Calculated properties

## GaN(0001), with three Cl for every four top Ga atoms, etch step *GaCl2 + HF(g) → *GaCl2-F + H (on 1 N) (HF splitting its H-F bond), simulation cell with a 1.05 nm² cross-section parallel to the surface
r2SCAN+rVV10 results
remark: the polar slab has an unscreened field; the saddle covers only a later part of the step
Ga-F separation at the saddle point (bond formed in the reaction): 1.87 Å
F-H separation at the saddle point (bond broken in the reaction): 1.18 Å
ν_imag of the transition state (lower bound): 808 1/cm